Simulation summary

PET-OMat-S (machine-learned potential) gives V_{Ti}^× (site 1 of 3) in Ti5C2N3 (space group C2/m) (pure-element reservoirs, 30-atom supercell) a ΔE_f of 4.73 eV.
LDA gives V_{Al}^× in ScAlN2 (space group R3m) (pure-element reservoirs, 28-atom supercell) (remark: doubtful: it includes the strain energy of another functional's geometry) a ΔE_f of 9.11 eV.
MACE-MPA-0 (machine-learned potential) predicts that a neutral O vacancy (next to 1 Si) in Hf2GeSiO8 (space group I-4) (24-atom cell, from the pure elements) has a ΔE_f of 5.87 eV.
r2SCAN+D3(BJ) gives a neutral C vacancy in Ta2CN (space group P3m1) (36-atom cell, from the pure elements) a ΔE_f of 0.33 eV.